DFT results

Calculations on HfSe3 (space group P21/m) with r2SCAN+rVV10 yield a mean Bader basin volume (Hf) of 12.9 Å³ and a mean Bader basin volume (Se) of 27.2 Å³.
Calculations on Rb3Bi3UTe8 (space group R-3m) with r2SCAN+rVV10 yield a mean Bader basin volume (Rb) of 30.7 Å³, a mean Bader basin volume (Bi) of 26.5 Å³, a mean Bader basin volume (U) of 23.2 Å³ and a mean Bader basin volume (Te) of 48.6 Å³.
Calculations on Cs2HoYSe4 (space group P2/m) with r2SCAN+rVV10 yield a mean Bader basin volume (Cs) of 36.5 Å³, a mean Bader basin volume (Ho) of 16.3 Å³, a mean Bader basin volume (Y) of 15.4 Å³ and a mean Bader basin volume (Se) of 37.3 Å³.
Calculations on Al4GeRh (space group No. 141) with r2SCAN meta-GGA yield a mean Bader basin volume (Rh) of 38.2 Å³, a mean Bader basin volume (Al) of 8.6 Å³ and a mean Bader basin volume (Ge) of 32.4 Å³.
Calculations on SrMgPdZn2 (space group Imm2) with r2SCAN meta-GGA yield a mean Bader basin volume (Sr) of 19.6 Å³, a mean Bader basin volume (Mg) of 7.9 Å³, a mean Bader basin volume (Pd) of 30.4 Å³ and a mean Bader basin volume (Zn) of 24.4 Å³.
Calculations on In4Y3 (space group No. 71) with r2SCAN meta-GGA yield a mean Bader basin volume (Y) of 19.6 Å³ and a mean Bader basin volume (In) of 31.7 Å³.
Calculations on double perovskite CoLa2O6Pt with r2SCAN+U yield a mean Bader basin volume (La) of 17.5 Å³, a mean Bader basin volume (Co) of 8.6 Å³, a mean Bader basin volume (Pt) of 12.2 Å³ and a mean Bader basin volume (O) of 11.7 Å³.
Calculations on Co2O8P2Ra (space group No. 148) with r2SCAN+U yield a mean Bader basin volume (Ra) of 28.0 Å³, a mean Bader basin volume (Co) of 8.7 Å³, a mean Bader basin volume (P) of 2.8 Å³ and a mean Bader basin volume (O) of 14.2 Å³.
Calculations on AgGeTaO5 (space group C2/c) with r2SCAN meta-GGA yield a mean Bader basin volume (Ag) of 18.9 Å³, a mean Bader basin volume (Ge) of 7.8 Å³, a mean Bader basin volume (Ta) of 8.9 Å³ and a mean Bader basin volume (O) of 13.9 Å³.
Calculations on InIrSe3 (space group P3) with r2SCAN meta-GGA yield a mean Bader basin volume (In) of 17.5 Å³, a mean Bader basin volume (Ir) of 17.8 Å³ and a mean Bader basin volume (Se) of 28.0 Å³.
With r2SCAN meta-GGA, we obtain for F12K2RhZn3 (space group No. 12) a mean Bader basin volume (K) of 22.4 Å³, a mean Bader basin volume (Zn) of 8.5 Å³, a mean Bader basin volume (Rh) of 10.7 Å³ and a mean Bader basin volume (F) of 15.1 Å³.
Calculations on Br6Cs3Sb (space group No. 84) with r2SCAN+rVV10 yield a mean Bader basin volume (Cs) of 37.9 Å³, a mean Bader basin volume (Sb) of 20.2 Å³ and a mean Bader basin volume (Br) of 40.0 Å³.